orthorhombic Ga4Se4TeS (space group Pmm2, No. 25), 2/2 SL / AM05 / direction-averaged hole mass m_h (harmonic mean): 0.541 m₀
Ca2SiGeO6 (space group Fm-3m), 1 + 1 superlattice / DFT (r2SCAN) (remark: doubtful) / direction-averaged hole mass m_h (harmonic mean): 0.912 m₀
tetragonal Sc2VPO8 (space group I-4m2, No. 119), 1/1 SL / DFT (PBEsol) / direction-averaged hole mass m_h (harmonic mean): 5.168 m₀
monoclinic Mg2Cd4S4TeSe (space group Cm, No. 8) / DFT (r2SCAN) / direction-averaged hole mass m_h (harmonic mean): 0.447 m₀
orthorhombic tin oxide SnO (space group Pmn21, No. 31) / r²SCAN+rVV10 / direction-averaged hole mass m_h (harmonic mean): 0.740 m₀
3R-CuCNS / DFT (r2SCAN) / direction-averaged hole mass m_h (harmonic mean): 0.702 m₀
orthorhombic InVO4 / DFT (r2SCAN) / direction-averaged hole mass m_h (harmonic mean): 1.423 m₀
monoclinic Cu4TiGeS6 (space group Cm, No. 8) / DFT (r2SCAN) / direction-averaged hole mass m_h (harmonic mean): 0.895 m₀
Ga4PN2Sb (space group I-4) / MVS (remark: doubtful) / direction-averaged hole mass m_h (harmonic mean): 0.453 m₀
rhombohedral Cs2Pb2AsP (space group R3m, No. 160), 1/1 SL / DFT (PBEsol) / direction-averaged hole mass m_h (harmonic mean): 0.409 m₀
triclinic Cu2InAlS2Se2 (space group P1, No. 1) / AM05 / direction-averaged hole mass m_h (harmonic mean): 0.436 m₀
monoclinic Rb2HfF4Br2 (space group C2/m, No. 12) / WC (remark: doubtful) / direction-averaged hole mass m_h (harmonic mean): 5.715 m₀